First-principles data

Within r²SCAN+rVV10, Ga$_{2}$AlTe$_{3}$ in C2/m is found to have a formation energy of -0.4 eV/atom. KFeRhCl$_{6}$ in P312 was studied in r²SCAN+U+rVV10, where its formation energy equals -1.3 eV/atom. Sr$_{4}$Ag in I4/m was studied in r²SCAN, where its formation energy equals -0.1 eV/atom. AlCrO2Cl2 in Pmm2 was studied in r²SCAN+U+rVV10, where its formation energy equals -2.3 eV/atom. Within r²SCAN+rVV10, C$_{4}$H$_{10}$N$_{8}$NiS$_{2}$ in C2/c is found to have a formation energy of -0.2 eV/atom. Within r²SCAN, Sc$_{4}$Ni$_{2}$AlGe$_{4}$ in C2/m is found to have a formation energy of -0.8 eV/atom. EuAgTiO$_{4}$ in Pbcm was studied in r²SCAN, where its formation energy equals -2.6 eV/atom. melilite-type Pr$_{2}$Be$_{2}$SiO$_{7}$ was studied in r²SCAN, where its formation energy equals -3.4 eV/atom. HfNiAl in P-62m was studied in r²SCAN, where its formation energy equals -0.7 eV/atom. Pd$_{4}$As in P-42$_{1}$c was studied in r²SCAN, where its formation energy equals -0.3 eV/atom. Tl$_{3}$InGa$_{2}$I$_{6}$ in C2/m was studied in r²SCAN+rVV10, where its formation energy equals -0.5 eV/atom. Within r²SCAN+rVV10, C$_{10}$H$_{10}$BrF$_{6}$N$_{2}$P in P2$_{1}$/c is found to have a formation energy of -0.7 eV/atom. ZrCo$_{2}$RuB in P4/mmm was studied in r²SCAN, where its formation energy equals -0.4 eV/atom. LiGaI4 in P21/c was studied in r²SCAN+rVV10, where its formation energy equals -0.8 eV/atom. CaScZn$_{2}$ in P4/mmm was studied in r²SCAN, where its formation energy equals -0.3 eV/atom. Within r²SCAN+U, CsGaVF$_{6}$ in P312 is found to have a formation energy of -3.0 eV/atom. AgZn2Te3 in Cc was studied in r²SCAN+rVV10, where its formation energy equals -0.3 eV/atom. CaCdPb in P-62m was studied in r²SCAN, where its formation energy equals -0.5 eV/atom. Within r²SCAN, Au$_{2}$InBi in Pm is found to have a formation energy of -0.1 eV/atom. Within r²SCAN+U, orthorhombic Pr$_{2}$NiO$_{4}$ in Cmce is found to have a formation energy of -2.9 eV/atom. Within r²SCAN, CaAlAs in Cmcm is found to have a formation energy of -0.9 eV/atom. Within r²SCAN+U+rVV10, TlBiMn$_{2}$Cl$_{8}$ in P-1 is found to have a formation energy of -1.3 eV/atom. Within r²SCAN, Mg2PdAg in Fm-3m is found to have a formation energy of -0.5 eV/atom. Within r²SCAN, TiNi$_{6}$In in P-6m2 is found to have a formation energy of -0.2 eV/atom.